Calculated properties

We ran RPBE on orthorhombic Ca2 O6 S1 Se1 in Pmn2$_1$, orthorhombic (remark: doubtful: it includes the strain energy of another functional's geometry) and found that its enthalpy of mixing ΔH$_{mix}$ from the Pnma end members CaSeO$_3$ and CaSO$_3$ is 5.358 meV atom⁻¹. We ran PBE on monoclinic Ca4 O12 S1 Se3 in Pm, monoclinic and found that its enthalpy of mixing ΔH$_{mix}$ from the Pnma end members CaSeO$_3$ and CaSO$_3$ is 4.039 meV atom⁻¹. We ran PBE on monoclinic Ca4 O12 S3 Se1 in Pm, monoclinic and found that its enthalpy of mixing ΔH$_{mix}$ from the Pnma end members CaSeO$_3$ and CaSO$_3$ is 3.971 meV atom⁻¹.